First-principles data

glassy ITZO (Sn:Zn:In = 63:26:11) by r²SCAN+rVV10 (remark: a learned potential made the glass) → site-averaged In Born charge 3.33 e, site-averaged O Born charge -2.08 e, site-averaged Sn Born charge 4.06 e, site-averaged Zn Born charge 2.22 e
glassy SiN0.176 (2.255 g/cc) by r²SCAN+rVV10 (remark: a learned potential made the glass; this method failed its lab check; its conductivities tend to be low) → AF thermal conductivity at 100 K 0.437 W/(m·K), AF thermal conductivity at 150 K 0.583 W/(m·K), AF thermal conductivity at 200 K 0.665 W/(m·K), AF thermal conductivity at 250 K 0.714 W/(m·K), AF thermal conductivity at 400 K 0.777 W/(m·K), AF thermal conductivity at 500 K 0.794 W/(m·K)
glassy Al2MgO4, chlorine-for-oxygen substitution (ClO), averaged over sites by HSE06 (remark: this method failed its lab check; a learned potential made the glass; the carrier often lies away from the defect) → transition level ε(+/0) measured from the VBM 5.02 eV, transition level ε(+/0) measured down from the CBM 0.16 eV, transition level ε(0/−) measured from the VBM 4.29 eV, transition level ε(0/−) measured down from the CBM 0.88 eV, transition level ε(+/−) measured from the VBM 4.65 eV, transition level ε(+/−) measured down from the CBM 0.52 eV
glassy Te-Se-Ge (11 at.% Se and 6 at.% Ge, balance Te) by r²SCAN+rVV10 (remark: a learned potential made the glass; this method failed its lab check; its conductivities tend to be low) → AF thermal conductivity at 300 K 0.140 W/(m·K), heat diffusivity at 300 K 0.123 mm²/s
amorphous Ge19Te43S38 by r²SCAN+rVV10 (remark: a learned potential made the glass; the alloy has partly unmixed; this method failed its lab check; its conductivities tend to be low) → AF thermal conductivity at 300 K 0.146 W/(m·K), heat diffusivity at 300 K 0.119 mm²/s
glassy SnO2, missing oxygen atom (VO), averaged over sites by HSE06 (remark: this method failed its lab check; a learned potential made the glass; only 1 of 6 sites gave a value) → effective Hubbard U in charge state +1 -0.44 eV
glassy Hf-Mg-O (cation ratio Hf:Mg = 81:19) by r²SCAN+rVV10 (remark: a learned potential made the glass) → ρ 8.656 g/cm^3, E-modulus 142.688 GPa, average cation coordination number 6.098, bond length averaged over all bonds 2.092 angstrom, energy of formation ΔEf -3.610 eV/atom
glassy Se-Ge (43 at.% Ge, balance Se) by r²SCAN with HSE06's shift (remark: a learned potential made the glass) → n at 1550 nm 3.022
glassy In-Si-W-Ga-O (cation ratio In:Si:W:Ga = 52:27:16:5) by r²SCAN with HSE06's shift (remark: a learned potential made the glass) → theoretical optical band gap Eg from the Tauc plot 3.877 eV, n at 633 nm 1.881
glassy Zn-Ga-Sn-O (cation ratio Zn:Ga:Sn = 46:32:22) by r²SCAN+rVV10 (remark: a learned potential made the glass) → ρ 5.802 g/cm^3, E-modulus 107.479 GPa, average cation coordination number 4.728, bond length averaged over all bonds 1.984 angstrom, energy of formation ΔEf -1.762 eV/atom
glassy Hf-Al-Sr-O (cation ratio Hf:Al:Sr = 54:23:23) by r²SCAN+rVV10 (remark: a learned potential made the glass) → harmonic lattice specific heat CV at 100 K 0.144 kJ/(kg K), harmonic lattice specific heat CV at 150 K 0.211 kJ/(kg K), harmonic lattice specific heat CV at 200 K 0.264 kJ/(kg K), harmonic lattice specific heat CV at 250 K 0.304 kJ/(kg K), harmonic lattice specific heat CV at 300 K 0.334 kJ/(kg K), harmonic lattice specific heat CV at 400 K 0.373 kJ/(kg K)
amorphous Co70B25W5 by r2SCAN (remark: a learned potential made the glass) → harmonic lattice specific heat CV at 100 K 0.200 kJ/(kg K), harmonic lattice specific heat CV at 150 K 0.285 kJ/(kg K), harmonic lattice specific heat CV at 200 K 0.339 kJ/(kg K), harmonic lattice specific heat CV at 250 K 0.374 kJ/(kg K), harmonic lattice specific heat CV at 300 K 0.397 kJ/(kg K), harmonic lattice specific heat CV at 400 K 0.425 kJ/(kg K)